First-principles data

Within r²SCAN, Na4CuNi2MnF12 (Cc) is found to have a mass density of 3.87 g/cm3, an energy above the convex hull of competing phases of 30 meV/atom and a cohesive energy (E_coh) of 4.15 eV atom⁻¹.
Within r²SCAN, MoHfZnO6 (I41/amd, no. 141) is found to have a mass density of 6.11 g/cm3, an energy above the convex hull of competing phases of 86 meV/atom and a cohesive energy (E_coh) of 5.89 eV atom⁻¹.
IrSe2 (Pa-3) was studied in r2SCAN+rVV10, where its mass density equals 10.60 g/cm3, its cohesive energy (E_coh) equals 4.63 eV atom⁻¹ and its electronic density of states at the Fermi level N(EF) equals 0.928 per eV per atom.
Within r²SCAN, MoHf3Mg (P4/nmm, no. 129) is found to have a mass density of 10.43 g/cm3, an energy above the convex hull of competing phases of 66 meV/atom, a cohesive energy (E_coh) of 5.27 eV atom⁻¹ and an electronic density of states at the Fermi level N(EF) of 0.79 per eV per atom.
Within r²SCAN, AlGaBN3 (P1, no. 1) is found to have a mass density of 4.14 g/cm3, an energy above the convex hull of competing phases of 51 meV/atom and a cohesive energy (E_coh) of 5.67 eV atom⁻¹.
Zr4HfC4 (P2/c, no. 13) was studied in r²SCAN, where its mass density equals 7.55 g/cm3, its energy above the convex hull of competing phases equals 1 meV/atom, its cohesive energy (E_coh) equals 7.59 eV atom⁻¹ and its electronic density of states at the Fermi level N(EF) equals 0.24 per eV per atom.
Within r²SCAN, Ga5Ge2Bi (P21, no. 4) is found to have a mass density of 6.44 g/cm3, an energy above the convex hull of competing phases of 104 meV/atom, a cohesive energy (E_coh) of 2.93 eV atom⁻¹ and an electronic density of states at the Fermi level N(EF) of 0.09 per eV per atom.
Within r2SCAN+rVV10, Al2S3 (C2/m, no. 12) (NSP calculation) is found to have a mass density of 2.67 g/cm3 and a cohesive energy (E_coh) of 4.57 eV atom⁻¹. Experiment gives Al2S3 (P61) a cohesive energy of 4.59 eV per atom (heats of formation). Experiment gives Al2S3 (wurtzite) a density of 2550 kg/m³, or 2.55 g/cm³.
rutile MgF2 (P42/mnm) was studied in r2SCAN+U, where its mass density equals 3.18 g/cm3. Experiment gives MgF2 (P42/mnm) a density of 3.177 g/cm³ (tetragonal, single crystal, 298 K).
AlPtLa (P-6m2, no. 187) was studied in r²SCAN, where its mass density equals 8.55 g/cm3, its energy above the convex hull of competing phases equals 92 meV/atom, its cohesive energy (E_coh) equals 5.43 eV atom⁻¹ and its electronic density of states at the Fermi level N(EF) equals 0.68 per eV per atom.
Within r²SCAN, K14AgBiO4(PO4)4 (P1) is found to have a mass density of 3.16 g/cm3, an energy above the convex hull of competing phases of 45 meV/atom and a cohesive energy (E_coh) of 4.27 eV atom⁻¹.
Sn2GaFe6Ta3 (Immm, no. 71) was studied in r²SCAN, where its mass density equals 11.52 g/cm3, its energy above the convex hull of competing phases equals 69 meV/atom, its cohesive energy (E_coh) equals 5.16 eV atom⁻¹ and its electronic density of states at the Fermi level N(EF) equals 0.45 per eV per atom.
VRuAlO5 (P21/c, no. 14) was studied in r2SCAN+U, where its mass density equals 5.64 g/cm3, its energy above the convex hull of competing phases equals 31 meV/atom and its electronic density of states at the Fermi level N(EF) equals 0.08 per eV per atom.
TiO2 (C2/c, no. 15) was studied in r²SCAN, where its mass density equals 2.74 g/cm3, its energy above the convex hull of competing phases equals 128 meV/atom and its cohesive energy (E_coh) equals 6.65 eV atom⁻¹. Measurements on TiO2 (rutile, P42/mnm) find a density of 4.2 g/cm³. Measurements on TiO2 (tetragonal) find a cohesive energy of 1905 kJ/mol (atomization energy at 0 K).
Within r2SCAN+U, NiMn2O6 (P42/mnm) is found to have a mass density of 5.41 g/cm3 and an energy above the convex hull of competing phases of 130 meV/atom.
Within r²SCAN, ZrKRb2SeClF4 (I4mm, no. 107) is found to have a mass density of 3.23 g/cm3, an energy above the convex hull of competing phases of 19 meV/atom and a cohesive energy (E_coh) of 4.50 eV atom⁻¹.